compound	case	theory	remark	intensity-weighted ⟨ν̃_harm⟩ [cm-1]
α-cristobalite SiO2(101) with 4.9 single silanols per nm²	band of the bend of CH bonded to two C and Ru (mixed with the Si-O stretch of OH bonded to Ru and Si; the 5th highest in wavenumber of 5 such; 6 modes per cell) at the reacting site before the step O-Ru(C5H5)* + H2O + H2O → O-Ru(OH)* + CpH + H2O (earlier: RuCp2 binds at O-H and loses Cp as CpH), 1.6 nm² cell	rev-vdW-DF2	such values missed their lab check in r2SCAN+rVV10	815